Q: What does r²SCAN give for a (211) slab of Sr$_{6}$Al$_{7}$O$_{16}$ (strontium aluminum oxide) (I$\bar{4}$3d) (O-terminated, with SrO$_{2}$ beneath and, on the other side, O-terminated, with O and Sr beneath)?
A: The average surface energy is 1.14 J/m² and the azimuthally averaged mean surface stress (tensile > 0) is 0.4 N/m.

Q: What does r²SCAN with HSE06 band edges give for nitrogen substituting for oxygen in Bi$_{3}$(TeO$_{6}$)(BO$_{3}$) (P6$_{3}$) (direct coordinates 0.12 0.58 0.72, Wyckoff symbol 6c)?
A: The (2+/3+) defect level above the top of the valence band is 0.67 eV, the (2+/3+) defect level below the bottom of the conduction band is 3.36 eV, the (-/0) defect level above the top of the valence band is 1.20 eV and the (-/0) defect level below the bottom of the conduction band is 2.83 eV.

Q: What does r²SCAN give for the (101) surface of YbPb (P4/mmm) (ending in YbPb over YbPb)?
A: The perpendicular relaxation of the outermost ytterbium atoms away from the slab's central plane is -0.03 Å and the perpendicular relaxation of the outermost lead atoms away from the slab's central plane is 0.10 Å.

Q: What does HSE06 give for an oxygen-site vacancy in BaY$_{4}$Si$_{5}$O$_{17}$ (P2$_{1}$/m) (2a (0, 0, 0)) (remark: further charges may be stable)?
A: The (0/2+) defect level above the top of the valence band is 3.99 eV and the (0/2+) defect level below the bottom of the conduction band is 2.65 eV.

Task: estimate the r²SCAN result for a (110)-oriented γ′-Ni$_{4}$N surface (terminated by half a plane of Ni, with Ni$_{2}$N beneath).
Answer: site-projected magnetic moment of the outermost Ni atoms 0.55 Bohr magnetons

Q: What does HSE06 give for a (102) slab of bandylite (Cu[B(OH)$_{4}$]Cl) (terminated by half a plane of H, with O (out of OH), half a plane of Cu$_{2}$O$_{2}$H$_{2}$Cl$_{2}$, H (out of OH), BO, O, half a plane of H and 2 H beneath, from the bulk band edges)?
A: The VBM depth below vacuum is 7.64 eV.

Task: estimate the r²SCAN+rVV10 with HSE06 band edges result for fluorine substituting for tellurium in Mg$_{3}$Te$_{2}$Se (Cc) (4a (0.39, 0.08, 0.14)).
Answer: (0/+) defect level above the top of the valence band 2.39 eV, (0/+) defect level below the bottom of the conduction band 0.82 eV, (-/0) defect level above the top of the valence band 2.46 eV and (-/0) defect level below the bottom of the conduction band 0.74 eV

Q: What does r²SCAN with HSE06 band edges give for a magnesium-site vacancy in wadsleyite (Mg$_{2}$SiO$_{4}$) (4a (0, 0, 0)) (remark: further charges may be stable)?
A: The FWHM at 300 K of the luminescence from electron capture by a centre of charge -1 is 0.81 eV.

Task: estimate the r²SCAN result for a (110) slab of BaCaSn$_{3}$ intermetallic (Cmce) (Sn-terminated, with Sn beneath).
Answer: WF 3.73 eV

Q: What does r²SCAN+rVV10 with HSE06 band edges give for magnesium substituting for copper in CuAlSnSe$_{4}$ (copper aluminum tin selenide) (I$\bar{4}$) (at the defect's most favorable μ limit)?
A: The charge-state +1 formation energy (E$_{F}$ at the VB maximum) is -0.34 eV and the charge-state -1 formation energy (E$_{F}$ at the VB maximum) is 2.43 eV.

Task: estimate the HSE06 result for the (111) surface of AlNb4Te4Se4 (F-43m) (ending in Nb over 3 Se, from the bulk band edges).
Answer: E$_{vac}$ − E$_{CBM}$ 3.59 eV

Task: estimate the r²SCAN with HSE06 band edges result for N on S's site in Cu3PSe2S2 (Pmn21) (in the growth that favours it most).
Answer: charge-state 0 formation energy (E$_{F}$ at the VB maximum) 2.19 eV and charge-state -1 formation energy (E$_{F}$ at the VB maximum) 2.25 eV

Q: What does r²SCAN give for the (11-23) surface of CaAu3Al7 (R-3c) (ending in Ca over Al)?
A: The WF is 3.69 eV.

Q: What does HSE06 give for a complex of indium substituting for hafnium and titanium substituting for hafnium in m-HfO$_{2}$?
A: The net magnetic moment of the defect with charge 0 is 1 Bohr magnetons, the net magnetic moment of the defect with charge -1 is 0 Bohr magnetons, the net magnetic moment of the defect with charge -2 is 1 Bohr magnetons and the net magnetic moment of the defect with charge -3 is 2 Bohr magnetons.

Task: estimate the r²SCAN with HSE06 band edges result for phosphorus substituting for silicon in wadeite (K$_{2}$ZrSi$_{3}$O$_{9}$) (remark: further charges may be stable).
Answer: (0/+) defect level above the top of the valence band 5.23 eV, (0/+) defect level below the bottom of the conduction band 1.45 eV, (-/0) defect level above the top of the valence band 5.40 eV and (-/0) defect level below the bottom of the conduction band 1.28 eV

Q: What does r²SCAN with HSE06 band edges give for F on Se's site in Cd2OSe (I-42d) (in the growth that favours it most) (remark: Its formation energy is below zero at every Fermi level, so either the crystal takes up this defect in bulk, or a competing phase that would limit it isn't listed)?
A: The E$_{form}$ (E$_{F}$ at midgap) is -0.54 eV.

Task: estimate the r²SCAN with HSE06 band edges result for Mg on Na's site in NaTa3O8 (Ibam).
Answer: (0/+) defect level above the top of the valence band 4.22 eV and (0/+) defect level below the bottom of the conduction band 0.01 eV

Q: What does r²SCAN give for a (110)-oriented wurtzite-stannite Cu$_{2}$CdSiS$_{4}$ surface (CdS-terminated, with CuS beneath, from the bulk band edges)?
A: The E$_{vac}$ − E$_{CBM}$ is 3.53 eV.

Q: What does r²SCAN give for a (010) slab of TiO(SO$_{4}$) (C2/c) (terminated by 2 O, with 2 O and Ti beneath)?
A: The surface energy γ is 0.58 J/m².

Task: estimate the r²SCAN with HSE06 band edges result for the beryllium self-interstitial in BeSiP$_{2}$ (I$\bar{4}$2d).
Answer: unpaired-spin count for q = +2 0.00, unpaired-spin count for q = +1 1 and unpaired-spin count for q = 0 0.00

Q: What does r²SCAN give for a self-localized hole in K$_{7}$BaY$_{2}$B$_{15}$O$_{30}$ (R32)?
A: The polaron binding energy is 1.22 eV, the level energy relative to the VBM (E − E$_{VBM}$) is 2.80 eV, the energy cost of the lattice distortion is 1.58 eV and the hopping energy barrier E$_{hop}$ is 0.60 eV.

Task: estimate the r²SCAN result for a randomly mixed alloy of ScTa$_{0.35}$Nb$_{0.65}$O$_{4}$ (P2/c).
Answer: ΔE$_{mix}$ 0.0 meV/atom, interaction parameter Ω -0.001 eV per shared site, crystal density 5.53 g/cm3 and (V − V$_{Vegard}$)/V$_{Vegard}$ 0.0 %

Task: estimate the r²SCAN with HSE06 band edges result for lithium substituting for zinc in Sr$_{2}$ZnPdO$_{5}$ (strontium zinc palladium oxide) (Cmc2$_{1}$) (remark: further charges may be stable).
Answer: (-/+) defect level above the top of the valence band 0.66 eV and (-/+) defect level below the bottom of the conduction band 1.26 eV

Task: estimate the r²SCAN with HSE06 band edges result for an interstitial hydrogen atom in zinc-blende Ge$_{0.5}$Si$_{0.5}$ (at the defect's most favorable μ limit).
Answer: charge-state +1 formation energy (E$_{F}$ at the VB maximum) 1.70 eV, charge-state 0 formation energy (E$_{F}$ at the VB maximum) 2.45 eV and charge-state -1 formation energy (E$_{F}$ at the VB maximum) 2.67 eV

Q: What does HSE06 give for Ru migration by the interstitial mechanism in InP (zinc-blende, charge 0, unpaired electrons: 2)?
A: The barrier to long-range migration in 3D is 0.49 eV.

Task: estimate the r²SCAN result for a (100) slab of Sc$_{5}$Pd$_{4}$Si$_{6}$ (scandium palladium silicide) (Immm) (Sc$_{5}$Pd$_{4}$Si$_{6}$-terminated, with Sc$_{5}$Pd$_{4}$Si$_{6}$ beneath).
Answer: surface energy γ 1.97 J/m²

Q: What does HSE06 give for copper substituting for magnesium in MgO (magnesium oxide)?
A: The (0/+) defect level above the top of the valence band is 1.33 eV, the (0/+) defect level below the bottom of the conduction band is 5.21 eV, the (-/0) defect level above the top of the valence band is 3.80 eV and the (-/0) defect level below the bottom of the conduction band is 2.74 eV.

Q: What does r²SCAN with HSE06 band edges give for silicon substituting for vanadium in CaBi$_{6}$V$_{4}$O$_{20}$ (calcium bismuth vanadium oxide) (P$\bar{1}$) (Wyckoff 2i, at 0.34 0.38 0.25 in direct coordinates) (remark: further charges may be stable)?
A: The (-/0) defect level above the top of the valence band is 0.56 eV and the (-/0) defect level below the bottom of the conduction band is 3.42 eV.

Task: estimate the HSE06 result for a randomly mixed alloy of Y$_{0.125}$La$_{0.875}$VO$_{4}$ (I4$_{1}$/amd).
Answer: bandgap calculated with spin–orbit coupling (SOC) 4.57 eV, computed lowest direct bandgap 4.59 eV and computed band gap bowing parameter 0.17 eV

Task: estimate the HSE06 result for a nitrogen-site vacancy in ordered Ga$_{0.5}$Al$_{0.5}$N (P3m1) (Wyckoff position 1b at (1/3, 2/3, 0.87)) (remark: further charges may be stable).
Answer: (+/3+) defect level above the top of the valence band 0.46 eV, (+/3+) defect level below the bottom of the conduction band 3.75 eV, (0/+) defect level above the top of the valence band 3.62 eV, (0/+) defect level below the bottom of the conduction band 0.59 eV, (-/0) defect level above the top of the valence band 3.81 eV and (-/0) defect level below the bottom of the conduction band 0.40 eV

Task: estimate the r²SCAN+rVV10 result for a (11$\bar{2}$0)-oriented ordered Hg$_{0.8}$Zn$_{0.2}$Te surface (R3m) (Hg$_{4}$ZnTe$_{5}$-terminated, with Hg$_{4}$ZnTe$_{5}$ beneath).
Answer: perpendicular relaxation of the outermost zinc atoms away from the slab's central plane -0.78 Å

Task: estimate the r²SCAN result for a (001) slab of LaY$_{15}$O$_{24}$ (lanthanum yttrium oxide) (C2) (YO$_{3}$-terminated, with LaY beneath and, on the other side, YO$_{2}$-terminated, with O, 2 Y, YO$_{3}$ and YO$_{2}$ beneath).
Answer: average surface energy 1.27 J/m², occupied surface-state energy relative to the VBM 0.34 eV, energy of the lowest unoccupied surface state below the CBM 0.78 eV and azimuthally averaged mean surface stress (tensile > 0) 0.4 N/m